Computed values

Compound	Space group	Case	Method	Remark	Result
MnFe2PtPd8	Pmm2	-	DFT (LDA)	-	density of states N(E) averaged over approximately EF ± 0.4 eV 1.012 states/eV per atom; spin polarisation near the Fermi level -26.59 %; largest on-site spin moment 3.696 μB
Ti3W3Al2C4	P-3m1	-0.75% biaxial strain in the (10-10) plane	optB88-vdW	-	density of states N(E) averaged over approximately EF ± 0.4 eV 0.353 states/eV per atom
LiScN2Br2	P21/c	-	DFT-PBE	-	density of states N(E) averaged over approximately EF ± 0.4 eV 0.355 states/eV per atom
Li4Fe4As3Bi	P4mm	FM state	rVV10	-	density of states N(E) averaged over approximately EF ± 0.4 eV 0.661 states/eV per atom; spin polarisation near the Fermi level -28.18 %; largest on-site spin moment 0.399 μB
Nb3Co2Ni2Si5	Pmm2	-	DFT-PBE	-	density of states N(E) averaged over approximately EF ± 0.4 eV 0.416 states/eV per atom
Ba3HfPb2O9	P4/mmm	-	DFT (r2SCAN)	doubtful	density of states N(E) averaged over approximately EF ± 0.4 eV 0.029 states/eV per atom
Be12Cr	I4/mmm	-	DFT-PBE	-	density of states N(E) averaged over approximately EF ± 0.4 eV 0.198 states/eV per atom; spin polarisation near the Fermi level -7.41 %; largest on-site spin moment 1.796 μB
WMo7N8	Cm	-1.5% biaxial strain parallel to (010)	DFT (r2SCAN)	-	density of states N(E) averaged over approximately EF ± 0.4 eV 0.344 states/eV per atom; energy relative to the unstrained structure 9.843 meV/atom; mean in-plane stress σ∥ (positive = tensile) -9.324 GPa
Ga3B3N4P2	P3m1	at 1.5 GPa	rev-vdW-DF2	-	density of states N(E) averaged over approximately EF ± 0.4 eV 0.249 states/eV per atom
AuCu9Ga2	P3m1	-1.6% biaxial strain in the (0001) plane	PBE+D3(BJ)	-	density of states N(E) averaged over approximately EF ± 0.4 eV 0.321 states/eV per atom
yavapaiite-type BaMoP2O8	-	+1% biaxial strain parallel to (001)	DFT (LDA)	doubtful	density of states N(E) averaged over approximately EF ± 0.4 eV 0.250 states/eV per atom; spin polarisation near the Fermi level 90.69 %
TaNb3O8	Cmmm	-	DFT-PBEsol	-	density of states N(E) averaged over approximately EF ± 0.4 eV 0.455 states/eV per atom
NbW3S8	P-6m2	uniaxially strained by -2% along [0001]	DFT (r2SCAN)	-	density of states N(E) averaged over approximately EF ± 0.4 eV 0.181 states/eV per atom
RuW2NbO8	Cmmm	-	DFT-PBEsol	doubtful	density of states N(E) averaged over approximately EF ± 0.4 eV 0.314 states/eV per atom
TiMoTe4	C2/m	uniaxially strained by -1% along [010]	DFT (LDA)	-	density of states N(E) averaged over approximately EF ± 0.4 eV 0.733 states/eV per atom
TiNb4VN6	Pmm2	-	DFT-PBEsol	-	density of states N(E) averaged over approximately EF ± 0.4 eV 0.528 states/eV per atom